Formula & Symmetry & Case & Functional & Remark & Result \\
\hline
AgInSeTe & R3m & S substituting for Te, 1 in 7 & HISS & - & D(E) averaged from about 0.4 eV below to about 0.4 eV above E$_{F}$ 0.137 states/eV per atom \\
BaIr & P6$_{3}$/mmc, hexagonal & $\mathrm{V_{Ir}}^{0}$, 32-atom cell & r2SCAN & doubtful & D(E) averaged from about 0.4 eV below to about 0.4 eV above E$_{F}$ 0.670 states/eV per atom \\
vanadium dioxide(R) & - & $\mathrm{Br_{O}}$, 1 in 16 & HSE06 & doubtful: the cells may differ in a second way, such as a distortion that only some of them made, so their differences needn't come from the stated change & D(E) averaged from about 0.4 eV below to about 0.4 eV above E$_{F}$ 0.000 states/eV per atom \\
PtNi5Ga2 & I4/mmm & neutral Ni vacancy (next to 4 Ga and 8 Ni), 32-atom cell & r2SCAN & - & D(E) averaged from about 0.4 eV below to about 0.4 eV above E$_{F}$ 0.685 states/eV per atom; spin polarisation near the Fermi level -50.06 %; net magnetic moment of the simulation cell (spin only) 7.426 μB; largest on-site spin moment 0.568 μB \\
MgYCu2 & Fm-3m & Ti substituting for Y, 1 in 8 & HSE06 & - & D(E) averaged from about 0.4 eV below to about 0.4 eV above E$_{F}$ 0.575 states/eV per atom \\
NbMoNi2Al4 & P-4m2 & neutral Al-on-Ni antisite, 32-atom cell & PBEsol & - & D(E) averaged from about 0.4 eV below to about 0.4 eV above E$_{F}$ 0.791 states/eV per atom \\
PdAg$_{3}$ & Pmmn, orthorhombic & $\mathrm{V_{Ag}}^{0}$ (site 1 of 2), 32-atom cell & HSE06 & - & D(E) averaged from about 0.4 eV below to about 0.4 eV above E$_{F}$ 0.210 states/eV per atom \\
BaCaSb & P4/nmm, tetragonal & - & PBEsol & - & D(E) averaged from about 0.4 eV below to about 0.4 eV above E$_{F}$ 1.165 states/eV per atom \\
SnMoO$_{4}$ & I4$_{1}$md, tetragonal & $\mathrm{W_{Mo}}$, 1 in 4 & r2SCAN+D3(BJ) & not the ground state; doubtful: the average over energy may be far from the value at the Fermi level itself, and can even change the other way & D(E) averaged from about 0.4 eV below to about 0.4 eV above E$_{F}$ 0.124 states/eV per atom \\
HfV$_{3}$O$_{8}$ & Pmmm, orthorhombic & - & r2SCAN+rVV10 & - & D(E) averaged from about 0.4 eV below to about 0.4 eV above E$_{F}$ 0.283 states/eV per atom; spin polarisation near the Fermi level 99.74 %; largest on-site spin moment 0.988 μB \\
VHf$_{2}$Se$_{4}$S$_{2}$ & C2/m, monoclinic & - & rVV10 & - & D(E) averaged from about 0.4 eV below to about 0.4 eV above E$_{F}$ 0.465 states/eV per atom; spin polarisation near the Fermi level 75.50 %; largest on-site spin moment 1.231 μB; E$_{mix}$ (ref. VHf$_{2}$Se$_{6}$ and VHf$_{2}$S$_{6}$, both P$\bar{3}$1m) 1.112 meV atom⁻¹ \\
Ti2TaNbC4 & Pmmm & neutral Nb vacancy, 32-atom cell & r2SCAN & - & D(E) averaged from about 0.4 eV below to about 0.4 eV above E$_{F}$ 0.255 states/eV per atom \\
Ta3Ti2V2C7 & R-3m & - & PBEsol & - & D(E) averaged from about 0.4 eV below to about 0.4 eV above E$_{F}$ 0.354 states/eV per atom; polycrystalline shear modulus in the Voigt-Reuss-Hill approximation 224.7 GPa; aggregate Young's modulus Y (VRH) 543.4 GPa; second-order elastic constant C$_{11}$ 603.7 GPa; second-order elastic constant C$_{12}$ 154.3 GPa; second-order elastic constant C$_{13}$ 179.9 GPa \\
HfTa$_{5}$C$_{6}$ & P$\bar{3}$m1, trigonal & $\mathrm{V_{Hf}}^{0}$, 48-atom cell & r2SCAN+SOC & - & D(E) averaged from about 0.4 eV below to about 0.4 eV above E$_{F}$ 0.278 states/eV per atom \\
SrRu2SiP & I4mm & neutral P-on-Ru antisite, 25-atom cell & PBEsol & - & D(E) averaged from about 0.4 eV below to about 0.4 eV above E$_{F}$ 0.444 states/eV per atom \\
YRh$_{4}$Ga$_{2}$Al & R$\bar{3}$m, rhombohedral & $\mathrm{V_{Rh}}^{0}$ (14-fold site), 32-atom cell & r2SCAN & - & D(E) averaged from about 0.4 eV below to about 0.4 eV above E$_{F}$ 0.332 states/eV per atom \\
tetragonal cerium niobate & - & - & WC & - & D(E) averaged from about 0.4 eV below to about 0.4 eV above E$_{F}$ 1.235 states/eV per atom; spin polarisation near the Fermi level 76.16 %; largest on-site spin moment 0.844 μB \\
Nb$_{3}$B$_{2}$ & P4/mbm, tetragonal & $\mathrm{Au_{Nb}}$ (6-fold site), 1 in 18 & PBEsol & - & D(E) averaged from about 0.4 eV below to about 0.4 eV above E$_{F}$ 0.380 states/eV per atom \\
Y$_{6}$Sb$_{5}$Se & C2/m, monoclinic & $\mathrm{Si_{Sb}}$ (site 2 of 3), 1 in 15 & SOGGA11 & - & D(E) averaged from about 0.4 eV below to about 0.4 eV above E$_{F}$ 0.184 states/eV per atom \\
PtCu3 & Pm-3m & Cr substituting for Pt, 1 in 8 & PBEsol & doubtful: the average over energy may be far from the value at the Fermi level itself, and can even change the other way & D(E) averaged from about 0.4 eV below to about 0.4 eV above E$_{F}$ 0.480 states/eV per atom \\
Mn$_{2}$TiCrTe$_{6}$ & R3, rhombohedral & $\mathrm{Sn_{Mn}}$ (next to 6 Te and 1 Ti), 1 in 8 & PBEsol & - & D(E) averaged from about 0.4 eV below to about 0.4 eV above E$_{F}$ 0.657 states/eV per atom; spin polarisation near the Fermi level 1.36 %; net magnetic moment of the simulation cell (spin only) 6.153 μB; largest on-site spin moment 3.481 μB \\
Pd$_{12}$Ag$_{3}$Ge & P4/mmm, tetragonal & $\mathrm{Ge_{Ag}}^{0}$ (site 2 of 2), 32-atom cell & PBEsol & - & D(E) averaged from about 0.4 eV below to about 0.4 eV above E$_{F}$ 0.827 states/eV per atom \\
YbZn$_{11}$ & I4$_{1}$/amd, tetragonal & $\mathrm{Au_{Zn}}$ (site 1 of 3), 1 in 22 & HSE03 & doubtful & D(E) averaged from about 0.4 eV below to about 0.4 eV above E$_{F}$ 0.182 states/eV per atom \\
michenerite (PdBiTe) & - & - & HSE06 & - & D(E) averaged from about 0.4 eV below to about 0.4 eV above E$_{F}$ 0.375 states/eV per atom \\
MgScCu$_{4}$ & F$\bar{4}$3m, cubic & - & r2SCAN & - & D(E) averaged from about 0.4 eV below to about 0.4 eV above E$_{F}$ 0.479 states/eV per atom \\
Rh3Bi2S2 & I213 & neutral Bi interstitial, 28-atom cell & PBEsol & - & D(E) averaged from about 0.4 eV below to about 0.4 eV above E$_{F}$ 0.509 states/eV per atom \\
Ba$_{2}$Sr$_{2}$Ca$_{3}$ & R$\bar{3}$m, rhombohedral & $\mathrm{Hf_{Ca}}$ (next to 3 Ba, 1 Ca and 4 Sr), 1 in 12 & vdW-DF-cx & - & D(E) averaged from about 0.4 eV below to about 0.4 eV above E$_{F}$ 1.542 states/eV per atom \\
Pd$_{12}$Au$_{3}$Bi & P4/mmm, tetragonal & $\mathrm{Li_{Pd}}$ (site 3 of 5), 1 in 24 & r2SCAN & - & D(E) averaged from about 0.4 eV below to about 0.4 eV above E$_{F}$ 0.946 states/eV per atom \\
W$_{2}$TiMoS$_{8}$ & Pmm2, orthorhombic & $\mathrm{V_{S}}^{0}$ (next to 1 Mo and 2 W), 24-atom cell & rVV10 & - & D(E) averaged from about 0.4 eV below to about 0.4 eV above E$_{F}$ 0.383 states/eV per atom \\
SrYIr4 & F-43m & neutral Ir-on-Y antisite, 24-atom cell & HSE06 & - & D(E) averaged from about 0.4 eV below to about 0.4 eV above E$_{F}$ 0.515 states/eV per atom \\
SrCa$_{2}$Cu$_{2}$ & P4/mbm, tetragonal & $\mathrm{Y_{Sr}}$, 1 in 6 & r2SCAN & - & D(E) averaged from about 0.4 eV below to about 0.4 eV above E$_{F}$ 0.675 states/eV per atom \\
Pd3Ag5 & Cmmm & In substituting for Ag (site 2 of 3), 1 in 20 & r2SCAN & - & D(E) averaged from about 0.4 eV below to about 0.4 eV above E$_{F}$ 0.313 states/eV per atom \\